| Compound | Space group | Case | Functional | Electron affinity [eV] |
|---|---|---|---|---|
| NaH | Fm-3m | (110) surface, 8.5 Å film | PBE | 1.43 |
| ilmenite NaSbO3(10-11) surface | - | 13.5 Å film | PBE0@PBE | 3.88 |